crystal  space group  case  theory  remark  result
HfRuCoAl  F-43m  -  PBEsol  without LO-TO splitting  top optical phonon 298 cm-1
Li3Cl2At  Imm2  -  HSE06  doubtful: it includes the strain energy of another functional's geometry  energy of formation -1.76 eV/atom
Au3Zn  Pm-3m  -  PBEsol  without LO-TO splitting  top optical phonon 153 cm-1
Be2Cd2STe3  P-4m2  on the lattice of Be2Zn2STe3  LDA  -  calculated band gap 1.21 eV